{"compound": "Mn₂FeGa₃", "space_group": "#123", "method": "DFT (r2SCAN)", "average volume per atom [Å^3/atom]": 13.7}
{"compound": "Ba2HCl2F", "space_group": "P4/nmm", "method": "the RPA on formation and cohesion (on r²SCAN's orbitals)", "E_f (RPA) [eV per atom]": -2.73, "RPA cohesive energy [eV per atom]": 4.22}
{"compound": "KAlTe2", "space_group": "I4/mcm", "method": "DFT (r2SCAN)", "E_form [eV per atom]": -0.96}
{"compound": "AcBiSe(001)", "space_group": "#139", "method": "r²SCAN+rVV10", "E_vac − EF [eV]": 4.49}
{"compound": "BaAg₃F₆(021)", "space_group": "#65", "method": "DFT (r2SCAN)", "E_vac − EF [eV]": 5.36}
{"compound": "Sr₃ZnTa₂O₉(011̄2)", "space_group": "#164", "method": "DFT (r2SCAN)", "E_vac − E_VBM [eV]": 5.86}
{"compound": "orthorhombic ZnSnN2", "space_group": "Pna21", "system": "light: lamp, lifetime: 1, gap: HSE06, bands: semilocal, shift: -0.14", "method": "HSE06, with r²SCAN's spin-orbit correction and a shift set by hand", "remark": "with an input set by hand", "calculated band-gap energy (Eg) in the PV cell [eV]": 1.22}
{"compound": "CaAl2Se2S2", "space_group": "Cccm", "method": "DFT (r2SCAN)", "E_form [eV per atom]": -1.51}